SrTiPt2Ga (I-4m2), -0.5% (001) biaxial strain
functional: LAK
density of states within about 0.2 eV of the Fermi level: 0.900 states/eV per atom
energy relative to the unstrained cell: 0.482 meV/atom
mean in-plane stress, positive in tension: -0.730 GPa

BaSc2Ag3 (P4/mmm), using the BaY2Ag3 cell parameters
functional: DFT (r2SCAN)
density of states within about 0.2 eV of the Fermi level: 0.830 states/eV per atom
Drude plasma energy (mean over directions): 3.572 eV
Drude plasma energy (in the basal plane): 4.089 eV
Drude plasma energy (along c): 2.198 eV
resistivity times mean free path, ρλ (mean over directions): 16.18 10⁻¹⁶ Ω m²
resistivity times mean free path, ρλ (in the basal plane): 13.06 10⁻¹⁶ Ω m²

LaCuSi (P-6m2)
functional: revTPSS
theoretical band gap: 0.00 eV

NaLu2NbO6 (R3)
functional: DFT (PBEsol)
bulk modulus: 109 GPa

Hg2AgAlTe4 (I-42m)
functional: PET-OMAD-S (machine-learned potential)
volume: 32.3 Å³ per atom

Ca2Pd2Ag (Immm)
functional: DFT (r2SCAN)
electron-phonon coupling constant λ: 0.146
electrons' mean free path at 300 K: 24.96 nm

WMoIrCo (Pmmm), +2.4% (001) biaxial strain
functional: PET-OMat-S (machine-learned potential)
remark: without LO-TO splitting
highest zone-center phonon: 193 cm⁻¹

ordered AlP0.2Sb0.8 (I-4)
functional: LMBJ
hole mass (harmonic mean over directions): 0.296 m_e

ordered In0.75Al0.25As (P3m1), +0.75% (0001) biaxial strain
functional: r2SCAN+D3(BJ)-ATM
theoretical smallest direct gap: 0.594 eV

TaGe2 (Fddd)
functional: DFT (r2SCAN)
density of states within about 0.2 eV of the Fermi level: 0.301 states/eV per atom

Ta3NbGa2B2 (Cm)
functional: PET-OMat-S (machine-learned potential)
formation energy: -0.43 eV per atom

Au4AgIn (C2/m), uniaxial [001] strain of +1.6%, laterally clamped
functional: DFT (PBEsol)
lowest optical phonon at the zone centre (negative if imaginary): 48.22 cm⁻¹